crystal  system  method  remark  result
the aqueous cleavage of the Si-H bond of Si(SiH3)2(OH)-H (a cluster model of silicon) by HF2⁻  3 further explicit waters, etchant at 1 mol/L, associative path  LC-ωPBE-D3(BJ)/SMD//B3LYP-D4  this method missed its lab check  largest free energy barrier at 25 °C measured from the reactants or any preceding minimum 59.7 kJ mol⁻¹; base-10 logarithm of the per-bond Eyring rate in s⁻¹ at 25 °C and an etchant concentration of 1 mol L⁻¹ 2.3
the aqueous cleavage of the Si-Si bond of SiH2(OH)-SiH2BH3⁻ (a cluster model of boron-doped silicon) by HF  3 further explicit waters, etchant at 1 mol/L, associative path  ωB97M-V/SMD//B3LYP-D4  this method missed its lab check  largest free energy barrier at 25 °C measured from the reactants or any preceding minimum 136.8 kJ mol⁻¹; base-10 logarithm of the per-bond Eyring rate in s⁻¹ at 25 °C and an etchant concentration of 1 mol L⁻¹ -11.2; common logarithm of the per-bond second-order rate constant k_2 in L mol⁻¹ s⁻¹ (Eyring theory, 25 °C, infinite dilution) -11.2
Si–N bond cleavage by HF together with H3O⁺ in the silicon nitride cluster model Si(NH2)2(OH)-NH2 in aqueous solution  3 further explicit waters, etchant at 1 mol/L, its parts already together, associative path  ωB97M-V/C-PCM//B3LYP-D4  this method missed its lab check; another path, with a much lower barrier, may be taken instead; ωB97M-V's Si-N barriers are far below those from measured etch rates  largest free energy barrier at 25 °C measured from the reactants or any preceding minimum 43.3 kJ mol⁻¹; log10 of the per-bond transition state theory rate in s⁻¹ at 25 °C with 1 M preformed etchant complex 5.2
the aqueous cleavage of the Si-O bond of Si(OH)2F-OSi(OH)3 (a cluster model of SiO2) by H2SO4  3 further explicit waters, etchant at 1 mol/L, its parts already together, associative path  PBE0-D3(BJ)/SMD//B3LYP-D4  this method missed its lab check  largest free energy barrier at 25 °C measured from the reactants or any preceding minimum 71.5 kJ mol⁻¹; log10 of the per-bond transition state theory rate in s⁻¹ at 25 °C with 1 M preformed etchant complex 0.3
Si–Si bond scission by OH⁻ in water for the silicon model cluster Si(SiH3)2F–SiH3  3 further explicit waters, etchant at 1 mol/L, an alternative to the lowest path found, associative path  ωB97M-V/SMD//B3LYP-D4  this method missed its lab check  largest free energy barrier at 25 °C measured from the reactants or any preceding minimum 29.2 kJ mol⁻¹
reaction of the F⁻ anion with SiH2(OH)–GeH3 (model compound for SiGe) that cleaves the Si–Ge linkage in water  3 further explicit waters, etchant at 1 mol/L, associative path  ωB97M-V/C-PCM//B3LYP-D4  this method missed its lab check; rough, as its top isn't a saddle; ωB97M-V's barriers for Ge and SiGe are far above those from measured etch rates  largest free energy barrier at 25 °C measured from the reactants or any preceding minimum 46.0 kJ mol⁻¹; base-10 logarithm of the per-bond Eyring rate in s⁻¹ at 25 °C and an etchant concentration of 1 mol L⁻¹ 4.7
Si-Si bond scission (Si cluster model: Si(SiH3)F2-SiH3, etchant: HF + CH3COOH, solvent: water)  3 further explicit waters, etchant at 1 mol/L, its parts already together, associative path  LC-ωPBE-D3(BJ)/SMD//B3LYP-D4  this method missed its lab check; rough, as its top isn't a saddle; B3LYP-D4 and ωB97M-V disagree, so the saddle may be misplaced  largest free energy barrier at 25 °C measured from the reactants or any preceding minimum 90.2 kJ mol⁻¹; log10 of the per-bond transition state theory rate in s⁻¹ at 25 °C with 1 M preformed etchant complex -3.0
Si–O bond cleavage in Si(OSiH3)3-OH (a cluster model of SiO2) by H2F3⁻ in aqueous solution  3 further explicit waters, etchant at 1 mol/L, associative path  r²SCAN-D4/SMD//B3LYP-D4  this method missed its lab check  largest free energy barrier at 25 °C measured from the reactants or any preceding minimum 47.7 kJ mol⁻¹; base-10 logarithm of the per-bond Eyring rate in s⁻¹ at 25 °C and an etchant concentration of 1 mol L⁻¹ 4.4
the aqueous cleavage of the Si-O bond of Si(OH)3-OSi(OH)3 (a cluster model of SiO2) by F⁻  no further explicit waters, etchant at 1 mol/L, associative path  ωB97M-V/SMD//B3LYP-D4  this method missed its lab check; with so few waters the separated reactants lie too high, so the etchant seems too reactive  largest free energy barrier at 25 °C measured from the reactants or any preceding minimum 39.7 kJ mol⁻¹; base-10 logarithm of the per-bond Eyring rate in s⁻¹ at 25 °C and an etchant concentration of 1 mol L⁻¹ 5.8
HF/AcOH-induced Si–O scission in Si(OSiH3)2(OH)-OSiH3 (a cluster mimicking SiO2) in aqueous medium  3 further explicit waters, etchant at 1 mol/L, its parts already together, an alternative to the lowest path found, associative path  r²SCAN-D4/SMD//B3LYP-D4  this method missed its lab check  largest free energy barrier at 25 °C measured from the reactants or any preceding minimum 42.5 kJ mol⁻¹
aqueous cleavage of the Sb-O bond of Sb(OH)2-OSb(OH)2 (a cluster model of the native oxide of a III-V compound of Sb) by HF  3 further explicit waters, etchant at 1 mol/L, an alternative to the lowest path found, associative path  PBE0-D3(BJ)/SMD//B3LYP-D4  this method missed its lab check; rough, as a constrained structure stands in for a saddle  largest free energy barrier at 25 °C measured from the reactants or any preceding minimum 41.0 kJ mol⁻¹
aqueous cleavage of the Sn-O bond of Sn(OH)3-OIn(OH)2(H2O) (a cluster model of an oxide of In, Ga, Zn or Sn, such as IGZO or ITO) by OH⁻  3 further explicit waters, etchant at 1 mol/L, hydrolysis  PBE0-D3(BJ)/SMD//B3LYP-D4  this method missed its lab check; the metal has fewer neighbors than in many solids, so may react far more easily than its film; the metal may hold too few waters; ωB97M-V's barriers on metals are below measured ones; forms with a further bridge, which can be much lower, were left out  largest free energy barrier at 25 °C measured from the reactants or any preceding minimum 38.1 kJ mol⁻¹; base-10 logarithm of the per-bond Eyring rate in s⁻¹ at 25 °C and an etchant concentration of 1 mol L⁻¹ 6.1